DFT results

1. Ta2AgLiO6 [R3, rhombohedral]: HSE06 calculated band gap 3.9 eV
2. Al6PAs4Sb [Pmm2, orthorhombic]: r2SCAN bulk modulus 74 GPa
3. GeSc2Te4 [R3m, rhombohedral]: TM density of states within about 0.2 eV of the Fermi level 0.215 states/eV per atom
4. ordered Sn0.2Si0.8C [Imm2, orthorhombic]: HSE06 electron effective mass 0.29 m_e
5. Zn2HgCdS4 [P-42m, tetragonal], +1.8% shear strain between [110] and [001]: PBEsol lowest optical phonon at the zone centre (negative if imaginary) 41.20 cm⁻¹
6. TaAl2 [P6/mmm], on the lattice of ZrAl2: HSE06 (remark: without LO-TO splitting) highest zone-center phonon 388 cm-1
7. Zn2Li2Na2SeS3 [Cm, monoclinic]: PBEsol transverse speed of sound in a polycrystal 2.689 km/s, elastic Debye temperature 336.2 K
8. Cs2Rb2K3NaS4 [Fmm2]: r2SCAN electron effective mass 0.33 m_e